Computed values

Formula & System & Method & Remark & Average Ga-As back-bond ICOHP before surface modification (bonds that stay intact, surface Ga that receives 1 added F) [eV] & Average Ga-As back-bond ICOHP after surface modification (unbroken bonds, surface Ga with 1 added F) [eV] \\
\hline
F adsorbed on clean GaAs(110), coverage 11.8 nm⁻² & surface area of 1.35 nm² per cell & r2SCAN+rVV10 & a rebuilt layer, which a real surface needn't reach; from a provisional projection & -4.89 & -5.08 \\